Computed values

* hexagonal Laves phase ZrOs2, (10-10) surface plane, 4.5 Å slab: LDA work function 3.62 eV
* K2NiF4-type Ba2RuO4 (space group I4/mmm), (001) surface, 20.4 Å film: PBE theoretical band gap 0.00 eV
* W2S3Se (space group No. 156), W-site Ta (next to 3 S and 3 Se), 1 in every 8 substituted: HSE06 theoretical widest gap near the Fermi level 0.869 eV, theoretical gap between filled and empty levels 0.000 eV
* gamma-phosphorus(V) nitride, (100) surface plane, 6.5 Å slab: r2SCAN work function 6.77 eV
* AgSe (space group No. 216), (110) surface plane, 14.8 Å slab: PW91 density of states within about 0.2 eV of the Fermi level 0.964 states/eV per atom
* GaSe (space group P63/mmc), (11-20) surface, 5.7 Å film: PET-MAD-S 1.6 (machine-learned potential) surface energy 0.38 J/m²
* lithium bismuthate (space group No. 167): PBE lattice constant a 5.457 Å, lattice constant c 14.46 Å, density 7.051 g/cm³, mean distance to the nearest neighbour 1.969 Å, shortest distance between two atoms 1.926 Å
* WMo2TaN4 (space group P-6m2), Sn substituting for Mo, 1 in 8: r2SCAN density of states within about 0.4 eV of the Fermi level 0.301 states/eV per atom
* Si8Ge6SnC (space group No. 8): GFN1-xTB (tight binding) theoretical band gap 0.00 eV
* AgTaS3 (space group No. 63): r2SCAN+rVV10 density of states within about 0.4 eV of the Fermi level 0.040 states/eV per atom
* Mg3ZnO4 (space group No. 6), neutral missing O atom (site 2 of 4), 32-atom simulation cell: PBEsol mean outward shift of the defect site's first shell of neighbours -0.051 Å, largest shift of a host atom 0.294 Å
* LaYSc2O6 (space group No. 8), (010) surface plane, 6.9 Å slab: HSE06 theoretical smallest direct gap 3.912 eV
* Ag2ZnSnO4 (space group C2/m), (010) surface, 8.0 Å film: PBE (remark: doubtful: the k-points may have missed a band edge, or a crossing of bands) theoretical band gap 0.16 eV
* TaNbN2 (space group Cm), neutral Nb vacancy (6-fold site), 24-atom cell, from the pure elements: PBE defect formation energy 3.89 eV
* 2H-cadmium(II) iodide (space group No. 164), nanosheet, 2L: PBE+D3(BJ) mean distance to the nearest neighbour 2.999 Å, height between the outermost atoms 10.33 Å, mean spacing of the layers 6.857 Å
* Sc2MnGeTe5 (space group No. 156), neutral missing Te atom (site 3 of 5), 36-atom simulation cell: LDA (remark: doubtful: the moment doesn't fit the electron count, so bands are partly filled on this k-mesh) net spin moment of the cell 18.26 μB, largest spin moment on one atom 4.334 μB